{"formula": "substitutional Mg on the Al site at the Σ3 (112)[1-10] symmetric tilt grain boundary of CsCl-type NiAl", "case": "substituting for Al 1.3 Å from the boundary plane, one solute atom per 0.80 nm²", "xc": "r²SCAN", "remark": "not checked against measurements", "E_seg relative to a substitutional site in bulk NiAl (negative if bound) [eV]": -0.11}
{"formula": "Si substituting for Al at the coincidence interface of NiAl(110) with bcc Ta(110)", "case": "one solute atom per 0.70 nm², matched at 2:3 surface cells, rotated by 0°, Ta strained by 0.1% and 0.1%", "xc": "r²SCAN", "remark": "not checked against measurements; an idealized interface, with no sites tried inside the Ta", "lowest segregation energy, referenced to a substitutional site in bulk NiAl (negative values favour segregation) [eV]": -0.33}